{"compound": "ReBa2NaO6", "space_group": "Fm-3m", "system": "(110) surface plane, 2 O termination above NaBa2ReO2, from the bulk band edges", "method": "DFT-HSE06", "ionization energy [eV]": 6.56}
{"compound": "Ca2Bi2O5", "space_group": "P-1", "system": "(100) surface, ending in Bi over O, from the bulk band edges", "method": "DFT-HSE06", "ionization energy [eV]": 5.00}